Calculated properties

| crystal | space group | case | functional | remark | result |
|---|---|---|---|---|---|
| chalcopyrite ZnSiSb2 | - | Zn_Si | r2SCAN+rVV10 with HSE06 band edges | further charges may be stable | ε(1-/0) − E_v 0.07 eV; E_c − ε(1-/0) 1.10 eV; ε(2-/1-) − E_v 0.28 eV; E_c − ε(2-/1-) 0.90 eV |
| BaTe2F10 | C2/c | F_i | HSE06 | - | ε(0/1+) − E_v 1.97 eV; E_c − ε(0/1+) 4.59 eV; ε(1-/0) − E_v 2.38 eV; E_c − ε(1-/0) 4.18 eV |
| MgMoTeO6 | P2_12_12 | Cr_Mg | HSE06 | further charges may be stable | ε(1+/3+) − E_v 0.25 eV; E_c − ε(1+/3+) 3.94 eV; ε(0/1+) − E_v 3.82 eV; E_c − ε(0/1+) 0.37 eV |
| Mg2(BO3)F | Pnma | V_F | HSE06 | further charges may be stable | ε(0/1+) − E_v 4.26 eV; E_c − ε(0/1+) 2.28 eV; ε(1-/0) − E_v 5.10 eV; E_c − ε(1-/0) 1.44 eV |
| 21R-SiC | R3m | Ni_Si, 3a site at (0, 0, 0.24) | r2SCAN with HSE06 band edges | - | ε(2-/1-) − E_v 2.63 eV; E_c − ε(2-/1-) 0.10 eV |
| Bi3In5S12 | C2/m | In vacancy, site 2c at 0 0 0.5 | HSE06 | further charges may be stable | ε(3-/1+) − E_v 0.67 eV; E_c − ε(3-/1+) 1.42 eV |
| Li2MgSi | P-43m | Tb_Li, Wyckoff 4e, x = 0.23, y = 0.23, z = 0.23 | r2SCAN with HSE06 band edges | further charges may be stable; 4f levels left out | ε(1+/2+) − E_v 0.41 eV; E_c − ε(1+/2+) 0.09 eV |
| pectolite (NaCa2Si3O8(OH)) | - | V_O, site multiplicity 2, Wyckoff letter i, coordinates 0.04, 0.99, 0.19 | r2SCAN with HSE06 band edges | further charges may be stable | ε(0/2+) − E_v 2.60 eV; E_c − ε(0/2+) 4.16 eV |